Calculated properties

Formula, Space group, Theory, Enthalpy of formation [eV/atom], expt.
SnWO5, I4mm, DFT (PBE), -1.72, -
NbGe2, I4/mmm, DFT-LDA, -0.36, "NbGe2 (P6222): formation enthalpy = -20.8 kcal/mol, or -0.301 eV/atom (298 K)"
Zr2NbN3, Immm, vdW-DF-cx, -1.95, -
defect chalcopyrite CdGa2S4, I-4, r2SCAN meta-GGA, -0.87, -